{"formula": "La2CeO4S", "sg": "R-3m, #166", "case": "ion: O, by: vacancy, directions: 1", "xc": "r2SCAN+U (on a learned potential's structures, which DFT didn't relax again where its forces were small, with any size correction from that potential's own relaxations)", "migration barrier for O by vacancies [eV]": 0.28}
{"formula": "cubic spinel Zn2GeO4", "case": "ion: O, by: vacancy, directions: 1", "xc": "r2SCAN (on a learned potential's structures, which DFT didn't relax again where its forces were small, with any size correction from that potential's own relaxations)", "migration barrier for O by vacancies [eV]": 0.96}
{"formula": "Ruddlesden-Popper Ba2ZrO4", "sg": "I4/mmm", "case": "ion: O, by: vacancy, directions: 1", "xc": "r2SCAN (on a learned potential's structures, which DFT didn't relax again where its forces were small, with any size correction from that potential's own relaxations)", "migration barrier for O by vacancies [eV]": 0.78}